We ran r²SCAN on a regular Al–O bond near the amorphous Al2O3/bixbyite In2O3(001) heterojunction (2.0 Å into the amorphous Al2O3 from interface 2, total charge 0, reaction: Al-O + H2 → Al-H + H-O) (remark: one path at one site in one model; may include a change elsewhere in the stack; an end point may not be fully relaxed; the path dips below its start; only H's modes are counted, with one too many at the saddle; not checked against measurements) and found that its vibrational zero-point term in the forward activation barrier for ¹H is -0.077 eV, its zero-point vibrational energy (ZPVE) correction to the forward barrier height, deuterium case is -0.054 eV, its ΔZPE of the reverse barrier with hydrogen is -0.104 eV, its zero-point vibrational energy correction to the reverse activation barrier, deuterium isotope is -0.074 eV, its ΔZPE of reaction for H is 0.028 eV and its zero-point energy contribution to ΔE of reaction, with deuterium is 0.020 eV. When a Si dangling bond (backed by three N) near the interface of SiO2 on Si3N4 (2.0 Å into the amorphous Si3N4 from interface 1, total charge 0, reaction: Si-H → bare Si + H on a nearby anion) is calculated with r²SCAN (remark: one path at one site in one model; the products have a lower arrangement; only H's modes are counted; not checked against measurements), the vibrational zero-point term in the forward activation barrier for ¹H is -0.068 eV, the zero-point vibrational energy (ZPVE) correction to the forward barrier height, deuterium case is -0.048 eV, the ΔZPE of the reverse barrier with hydrogen is -0.150 eV, the zero-point vibrational energy correction to the reverse activation barrier, deuterium isotope is -0.106 eV, the ΔZPE of reaction for H is 0.083 eV and the zero-point energy contribution to ΔE of reaction, with deuterium is 0.059 eV. When an O vacancy near the HfO2/SiO2/Si0.75Ge0.25(001) interface (Si0.75Ge0.25 strained to Si) (0.7 Å into the amorphous SiO2 from interface 1, the upper (001) face of Si0.75Ge0.25 against SiO2, total charge 0, reaction: Si-Si + H2 → Si-H + H-Si) is calculated with r²SCAN (remark: one path at one site in one model; the reactants have a lower arrangement; only H's modes are counted; not checked against measurements), the vibrational zero-point term in the forward activation barrier for ¹H is -0.056 eV, the zero-point vibrational energy (ZPVE) correction to the forward barrier height, deuterium case is -0.040 eV, the ΔZPE of the reverse barrier with hydrogen is -0.134 eV, the zero-point vibrational energy correction to the reverse activation barrier, deuterium isotope is -0.095 eV, the ΔZPE of reaction for H is 0.078 eV and the zero-point energy contribution to ΔE of reaction, with deuterium is 0.055 eV. When an interfacial Si dangling bond (O₂Si back-bonds) at the Si(001)/SiO2 interface, structural model 2 (0.9 Å into the amorphous SiO2 from interface 1, total charge 0, reaction: Si-H + HF → Si-F + H2) is calculated with r²SCAN (remark: one path at one site in one model; the reactants have a lower arrangement; only H's modes are counted; not checked against measurements), the vibrational zero-point term in the forward activation barrier for ¹H is -0.097 eV, the zero-point vibrational energy (ZPVE) correction to the forward barrier height, deuterium case is -0.069 eV, the ΔZPE of the reverse barrier with hydrogen is 0.081 eV, the zero-point vibrational energy correction to the reverse activation barrier, deuterium isotope is 0.057 eV, the ΔZPE of reaction for H is -0.178 eV and the zero-point energy contribution to ΔE of reaction, with deuterium is -0.126 eV. When a regular O atom near the interface of amorphous HfO2 on amorphous InGaZn4O7 (5.5 Å into the amorphous HfO2 from interface 2, total charge +1, reaction: among the atoms of O-H, a step that breaks O-H, O-Hf, Hf-H and Hf-O and forms Ga-O, O-Hf, O-Hf, Hf-O, Hf-O, Hf-O and O-H) is calculated with r²SCAN (remark: one path at one site in one model; a more direct path may be much lower; only H's modes are counted, with one too many at the saddle; not checked against measurements), the vibrational zero-point term in the forward activation barrier for ¹H is 0.001 eV, the zero-point vibrational energy (ZPVE) correction to the forward barrier height, deuterium case is 0.001 eV, the ΔZPE of the reverse barrier with hydrogen is 0.004 eV, the zero-point vibrational energy correction to the reverse activation barrier, deuterium isotope is 0.003 eV, the ΔZPE of reaction for H is -0.002 eV and the zero-point energy contribution to ΔE of reaction, with deuterium is -0.002 eV. We ran r²SCAN on V_O near the a-Al2O3/a-InGaZnO4 interface (2.0 Å into the amorphous Al2O3 from interface 1, total charge +1, reaction: H in the O vacancy → the vacancy + H on a nearby anion) (remark: one path at one site in one model; the products have a lower arrangement; only H's modes are counted; not checked against measurements) and found that its vibrational zero-point term in the forward activation barrier for ¹H is -0.078 eV, its zero-point vibrational energy (ZPVE) correction to the forward barrier height, deuterium case is -0.055 eV, its ΔZPE of the reverse barrier with hydrogen is -0.177 eV, its zero-point vibrational energy correction to the reverse activation barrier, deuterium isotope is -0.125 eV, its ΔZPE of reaction for H is 0.098 eV and its zero-point energy contribution to ΔE of reaction, with deuterium is 0.069 eV. We ran r²SCAN on near-interface Si dangling bond (back bonds: 2 N, 1 O) in Si4O5N2 on Si(001) (1.9 Å into the amorphous Si4O5N2 from interface 1, total charge 0, reaction: Si-H → bare Si + H on a nearby anion) (remark: one path at one site in one model; only H's modes are counted; not checked against measurements) and found that its vibrational zero-point term in the forward activation barrier for ¹H is -0.099 eV, its zero-point vibrational energy (ZPVE) correction to the forward barrier height, deuterium case is -0.070 eV, its ΔZPE of the reverse barrier with hydrogen is -0.152 eV, its zero-point vibrational energy correction to the reverse activation barrier, deuterium isotope is -0.107 eV, its ΔZPE of reaction for H is 0.052 eV and its zero-point energy contribution to ΔE of reaction, with deuterium is 0.037 eV. When an O vacancy near the interface of amorphous HfO2 on monolayer WSe2 (2.0 Å into the amorphous HfO2 from interface 1, total charge 0, reaction: the O vacancy + H2 → 2 H on its cations) is calculated with r²SCAN+rVV10 (remark: one path at one site in one model; the start was held apart, and is no minimum; the H2 is bound to the site; a doubtful saddle; no saddle lies above both ends; only H's modes are counted; not checked against measurements), the vibrational zero-point term in the forward activation barrier for ¹H is 0.000 eV, the zero-point vibrational energy (ZPVE) correction to the forward barrier height, deuterium case is 0.000 eV, the ΔZPE of the reverse barrier with hydrogen is 0.013 eV, the zero-point vibrational energy correction to the reverse activation barrier, deuterium isotope is 0.009 eV, the ΔZPE of reaction for H is -0.013 eV and the zero-point energy contribution to ΔE of reaction, with deuterium is -0.009 eV. When a normal As–As bond in the vicinity of the In0.5Ga0.5As(001)/Al2O3 interface (In0.5Ga0.5As with As termination) (1.2 Å into the In0.5Ga0.5As from interface 1, the upper As-terminated (001) face of In0.5Ga0.5As against Al2O3, total charge 0, reaction: among the atoms of As-As + H2O, a step that breaks As-Al and O-H and forms As-H) is calculated with r²SCAN (remark: one path at one site in one model; a more direct path may be much lower; only H's modes are counted; not checked against measurements), the vibrational zero-point term in the forward activation barrier for ¹H is -0.179 eV, the zero-point vibrational energy (ZPVE) correction to the forward barrier height, deuterium case is -0.127 eV, the ΔZPE of the reverse barrier with hydrogen is -0.073 eV, the zero-point vibrational energy correction to the reverse activation barrier, deuterium isotope is -0.051 eV, the ΔZPE of reaction for H is -0.107 eV and the zero-point energy contribution to ΔE of reaction, with deuterium is -0.076 eV. We ran r²SCAN+rVV10 on V_N near the h-BN/1L-WSe2 interface (1.9 Å into the h-BN from interface 1, total charge +2, reaction: H in the N vacancy → the vacancy + H on a nearby anion) (remark: one path at one site in one model; only H's modes are counted; not checked against measurements) and found that its vibrational zero-point term in the forward activation barrier for ¹H is -0.045 eV, its zero-point vibrational energy (ZPVE) correction to the forward barrier height, deuterium case is -0.032 eV, its ΔZPE of the reverse barrier with hydrogen is -0.178 eV, its zero-point vibrational energy correction to the reverse activation barrier, deuterium isotope is -0.126 eV, its ΔZPE of reaction for H is 0.133 eV and its zero-point energy contribution to ΔE of reaction, with deuterium is 0.094 eV. When a Ga dangling bond (backed by three N) near the interface of Si3N4 on the polar faces of GaN (0.6 Å into the GaN from interface 1, the Ga face, (0001), of GaN against Si3N4, total charge 0, reaction: Ga-H → bare Ga + H on a nearby anion) is calculated with r²SCAN (remark: one path at one site in one model; a route with other bond changes is lower; only H's modes are counted; not checked against measurements), the vibrational zero-point term in the forward activation barrier for ¹H is -0.044 eV, the zero-point vibrational energy (ZPVE) correction to the forward barrier height, deuterium case is -0.031 eV, the ΔZPE of the reverse barrier with hydrogen is -0.177 eV, the zero-point vibrational energy correction to the reverse activation barrier, deuterium isotope is -0.125 eV, the ΔZPE of reaction for H is 0.133 eV and the zero-point energy contribution to ΔE of reaction, with deuterium is 0.094 eV. When an O vacancy near the interface of SiO2 on the polar faces of 4H-SiC (5.2 Å into the amorphous SiO2 from interface 1, the Si face, (0001), of 4H-SiC against SiO2, total charge 0, reaction: Si-Si + HF → Si-F + H-Si) is calculated with r²SCAN (remark: one path at one site in one model; only H's modes are counted, with one too many at the saddle; not checked against measurements), the vibrational zero-point term in the forward activation barrier for ¹H is -0.133 eV, the zero-point vibrational energy (ZPVE) correction to the forward barrier height, deuterium case is -0.094 eV, the ΔZPE of the reverse barrier with hydrogen is -0.086 eV, the zero-point vibrational energy correction to the reverse activation barrier, deuterium isotope is -0.060 eV, the ΔZPE of reaction for H is -0.047 eV and the zero-point energy contribution to ΔE of reaction, with deuterium is -0.033 eV. When a regular O atom near the interface of amorphous SiO2 on β-Ga2O3(-201) (3.1 Å into the amorphous SiO2 from interface 2, total charge +1, reaction: O-H → H on another O, sought towards the channel's middle) is calculated with r²SCAN (remark: one path at one site in one model; only H's modes are counted; not checked against measurements), the vibrational zero-point term in the forward activation barrier for ¹H is -0.112 eV, the zero-point vibrational energy (ZPVE) correction to the forward barrier height, deuterium case is -0.079 eV, the ΔZPE of the reverse barrier with hydrogen is -0.132 eV, the zero-point vibrational energy correction to the reverse activation barrier, deuterium isotope is -0.094 eV, the ΔZPE of reaction for H is 0.020 eV and the zero-point energy contribution to ΔE of reaction, with deuterium is 0.014 eV. We ran r²SCAN on an N vacancy near the interface of SiO2 on GaN(1-100) (0.5 Å into the GaN from interface 1, total charge +2, reaction: H in the N vacancy → the vacancy + H on a nearby anion) (remark: one path at one site in one model; only H's modes are counted; not checked against measurements) and found that its vibrational zero-point term in the forward activation barrier for ¹H is -0.005 eV, its zero-point vibrational energy (ZPVE) correction to the forward barrier height, deuterium case is -0.003 eV, its ΔZPE of the reverse barrier with hydrogen is -0.169 eV, its zero-point vibrational energy correction to the reverse activation barrier, deuterium isotope is -0.120 eV, its ΔZPE of reaction for H is 0.164 eV and its zero-point energy contribution to ΔE of reaction, with deuterium is 0.116 eV. When an N dangling bond (backed by two Si) near the interface of Si3N4 on the polar faces of Al0.25Ga0.75N (5.5 Å into the amorphous Si3N4 from interface 1, the metal face, (0001), of Al0.25Ga0.75N against Si3N4, total charge 0, reaction: N• + H2 → N-H + H) is calculated with r²SCAN (remark: one path at one site in one model; the released atom ends up bonded, not free; the start is hardly a minimum; only H's modes are counted; not checked against measurements), the vibrational zero-point term in the forward activation barrier for ¹H is -0.071 eV, the zero-point vibrational energy (ZPVE) correction to the forward barrier height, deuterium case is -0.050 eV, the ΔZPE of the reverse barrier with hydrogen is -0.068 eV, the zero-point vibrational energy correction to the reverse activation barrier, deuterium isotope is -0.048 eV, the ΔZPE of reaction for H is -0.003 eV and the zero-point energy contribution to ΔE of reaction, with deuterium is -0.002 eV. We ran r²SCAN on V_O near the a-Al2O3/a-InGa3Zn2O8 interface (1.7 Å into the amorphous InGa3Zn2O8 from interface 2, total charge +2, reaction: H in the O vacancy + H on a nearby anion → the vacancy + H2) (remark: one path at one site in one model; may include a change elsewhere in the stack; the reactants have a lower arrangement; only H's modes are counted, with one too many at the saddle; not checked against measurements) and found that its vibrational zero-point term in the forward activation barrier for ¹H is 0.005 eV, its zero-point vibrational energy (ZPVE) correction to the forward barrier height, deuterium case is 0.004 eV, its ΔZPE of the reverse barrier with hydrogen is 0.107 eV, its zero-point vibrational energy correction to the reverse activation barrier, deuterium isotope is 0.075 eV, its ΔZPE of reaction for H is -0.101 eV and its zero-point energy contribution to ΔE of reaction, with deuterium is -0.072 eV.